Calculated properties

PBEsol on rescaled r2SCAN geometries gives (10-10) cleavage through a layer of substitutional Mn on Al sites in AlN [P63mc] (hexagonal wurtzite, manganese sheet concentration 1.62 atoms per nm² or 1 for every 4 primitive 2D cells, uncharged cell, split between atomic planes spaced 1.79 Å, each surface exposing both Al and N) (remark: not checked against measurements) a change in rigid work of separation per Mn atom relative to the pure crystal of -1.39 eV, a critical stress σ_c for rigid cleavage, estimated at the r²SCAN peak-stress opening of 39.7 GPa and a relative change in cohesive strength vs. the pure crystal (estimated at the r2SCAN peak-stress separation) of -5.7 %.